First-principles data

compound  space group  theory  result
MgHfV2O6  P1, triclinic  r2SCAN+U  V–O nearest-neighbor distance 1.94 angstrom; Hf–O nearest-neighbor distance 2.02 angstrom; Mg–O nearest-neighbor distance 2.04 angstrom
Ba5SrS6  C2/m  r2SCAN+rVV10  Sr–S nearest-neighbor distance 3.09 angstrom; Ba–S nearest-neighbor distance 3.16 angstrom
BaSrDyNbO6  P-1, triclinic  r2SCAN meta-GGA  Nb–O nearest-neighbor distance 1.99 angstrom; Dy–O nearest-neighbor distance 2.23 angstrom; Sr–O nearest-neighbor distance 2.58 angstrom; Ba–O nearest-neighbor distance 2.74 angstrom
BiSc6Se5  C2/m, monoclinic  r2SCAN meta-GGA  Sc–Se nearest-neighbor distance 2.65 angstrom; Bi–Sc nearest-neighbor distance 2.91 angstrom
PbMgMn2F8  Cmmm, orthorhombic  r2SCAN+U  Mg–F nearest-neighbor distance 1.98 angstrom; Mn–F nearest-neighbor distance 2.08 angstrom; Pb–F nearest-neighbor distance 2.36 angstrom
Tl3AgU2S6  C2/m, monoclinic  r2SCAN+rVV10  U–S nearest-neighbor distance 2.69 angstrom; Ag–S nearest-neighbor distance 2.78 angstrom; Tl–S nearest-neighbor distance 3.13 angstrom
C9H16N2O4S  P21  r2SCAN+rVV10  H–N nearest-neighbor distance 1.03 angstrom; C–H nearest-neighbor distance 1.09 angstrom; C–O nearest-neighbor distance 1.23 angstrom; C–N nearest-neighbor distance 1.36 angstrom; O–S nearest-neighbor distance 1.45 angstrom
AgMnIn4S8  R3m  r2SCAN meta-GGA  Mn–S nearest-neighbor distance 2.44 angstrom; Ag–S nearest-neighbor distance 2.48 angstrom; In–S nearest-neighbor distance 2.51 angstrom